Simulation summary

elementary step NH$_3$* → NH$_2$* + H* on CH$_2$CHCH$_2$-covered Rh(111) with 3.0 preadsorbed CH$_2$CHCH$_2$ per nm², in-plane cell area 1.01 nm² | rev-vdW-DF2 (remark: not checked against measurements) | reaction energy (each species adsorbed separately) 0.00 eV
clean W(110), F atom (bonded to 2 W of the surface) of reacted SiF4 (split into F3Si (on W) and F (on W)), surface coverage 0.88 nm⁻² | RPBE ΔSCF on r2SCAN+rVV10 geometries (remark: its lab check passed, but had no case like this; other products may be lower) | core-level F 1s binding energy (from the Fermi level, calibrated to one measured line) 684.21 eV
low-density a-InGaZnO$_4$ model with ρ = 5.24 g·cm⁻³, Zn atom (neighbours O at 1.88, 1.89, 2.03 and 2.04 Å; nearest metal In at 2.79 Å; 4.38 Å from the defect) at an O vacancy (charge +1; the missing O was bonded to 1 In, 2 Ga and 1 Zn; nearest metals Ga at 1.8 Å, Ga at 1.9 Å, In at 2.7 Å, Zn at 2.9 Å and Zn at 3.7 Å) | HSE06 on r2SCAN geometries (remark: not checked against measurements; a learned potential made the glass; the isotropic part lacks core polarization; this form is never the stable one in HSE06) | isotropic ⁶⁷Zn hyperfine coupling 9.5 MHz | principal ⁶⁷Zn hyperfine value (smallest in size) 9.0 MHz | principal ⁶⁷Zn hyperfine value (middle in size) 9.1 MHz | principal ⁶⁷Zn hyperfine value (largest in size) 10.4 MHz
the aqueous cleavage of the Si-Ge bond of Si(GeH3)(OH)2-GeH3 (a cluster model of SiGe) by HF with H3O⁺, 3 further explicit waters, etchant at 1 mol/L, its parts already together, associative path | PBE0-D3(BJ)/SMD//B3LYP-D4 (remark: this method missed its lab check; ωB97M-V's barriers for Ge and SiGe are far above those from measured etch rates) | Gibbs energy barrier at 25 °C (largest rise from the reactants or any minimum reached first) 78.6 kJ/mol | log10 of the Eyring rate per bond in s⁻¹ (25 °C, 1 mol/L of preassociated etchant) -1.0
InP (110) surface, bare before adsorption, with 2.7 × 10¹⁴ Cl atoms/cm² adsorbed, surface area of 1.47 nm² per cell | r2SCAN+rVV10 (remark: a rebuilt layer, which a real surface needn't reach; this method missed its lab check on level shifts) | highest occupied level of the slab's upper half (relative to vacuum) -6.18 eV | lowest unoccupied level of the slab's upper half (relative to vacuum) -4.64 eV
La/Al co-doped SrTiO$_3$ perovskite (1 La replacing Sr and 1 Al replacing Ti per 4 f.u.), lowest arrangement found, (001) film clamped to the lattice of LaNiO3, space group P2, pseudocubic axes a ≤ b | PBEsol (remark: the same calculation in r2SCAN+rVV10 missed its lab check; for one orientation of the dopants; r2SCAN+rVV10 missed a lab check of how strain shifts anatase's soft mode; omits the quantum motion that keeps real SrTiO3 non-polar) | soft-mode frequency along a 99 cm-1 | soft-mode frequency along b 65 cm-1 | soft-mode frequency along c 138 cm-1 | soft-mode share of the ionic permittivity along a 0.11 | soft-mode share of the ionic permittivity along b 0.15 | soft-mode share of the ionic permittivity along c 0.69
thermal ALD of iridium from cyclopentadienylbis(ethylene)iridium(I) and HCOOH on Ir(211), doses: 10 Pa for 2 s then 100 Pa for 10 s, with 5 s purges | a mean-field microkinetic model on rev-vdW-DF2 (worse than guessing on published processes) (remark: this model missed its lab check; every site acts as a step edge in the model; the precursor already loosens a ligand as it lands; the model has no sink for the precursor's carbon, so any that stays limits growth; self-limited growth, with solid C favoured) | net Ir growth per cycle (400 °C) 2.4 atoms/nm²
clean Ru(0001), HfI4 adsorbed on a full inhibitor layer of (dimethylamino)trimethylsilane (bound by SiMe3(NMe2) → SiC5H14N* + ½ H2; 1.9 per nm²), A = 1.57 nm² per cell | transition-state theory on optB88-vdW//r2SCAN+rVV10 (remark: not checked against measurements; with estimated vibrations) | log10 of the rate constant of molecular desorption in s⁻¹ (150 °C) 12.6
H/Si(100)-(2×1) (1 ML, one H per dimer atom), C atom (in C9H24HfN3; bonded to 3 H and C; one of 3 alike) of the adsorbed product of the step Si-H* + Hf(NEtMe)4 → Si-Hf(NEtMe)3* + HNEtMe, surface coverage 0.85 nm⁻² | PBEsol ΔSCF on r2SCAN+rVV10 geometries (remark: its lab check passed, but had no case like this; the product may have lower forms) | core-level C 1s binding energy (from the vacuum level of the adsorbate-free surface, calibrated to one measured line) 290.09 eV
amorphous La$_2$O$_3$ with one added Ru atom, energetically preferred site of each cell, arithmetic mean over cells | r2SCAN+rVV10 on r2SCAN geometries (remark: not checked against measurements; a learned potential made the glass) | transition level above valence band (+4/+3) 0.77 eV | transition level above valence band (+3/+2) 1.79 eV | transition level above valence band (+2/+1) 2.38 eV | transition level above valence band (+1/0) 2.50 eV
an O vacancy near the interface of amorphous HfO2 on amorphous SiO2, 1.2 Å into the amorphous HfO2 from interface 1, total charge 0, reaction: the O vacancy + H2 → 2 H on its cations | r2SCAN + harmonic transition-state theory (remark: one path at one site in one model; the H2 is bound to the site; only H's modes are counted; no tunnelling; not checked against measurements) | kinetic isotope effect on the forward rate, hydrogen over deuterium (at 125 °C) 2.1 | kinetic isotope effect on the forward rate, hydrogen over deuterium (at 400 °C) 1.9 | kinetic isotope effect on the reverse rate, hydrogen over deuterium (at 125 °C) 1.8 | kinetic isotope effect on the reverse rate, hydrogen over deuterium (at 400 °C) 1.5
Mo (Im$\bar{3}$m, cubic), atomic F adsorbate on the (110)-oriented surface, surface: vicinal (5 4 $\bar{1}$), unreconstructed, step direction: [1$\bar{1}$1], terrace width: 11.5 Å, coverage: 1 F per 8.1 Å of step, site: terrace center, Mo neighbors: 2 (terrace) | PBEsol | height above the unrelaxed terrace 1.61 Å | shortest F-Mo distance 2.11 Å